Calculated properties

rhombohedral Hg2STe [R-3m, rhombohedral], at 3 GPa by r²SCAN (remark: doubtful: it includes the strain energy of another functional's geometry) -> relative enthalpy ΔH vs. the P4/nmm polymorph 10.32 meV atom⁻¹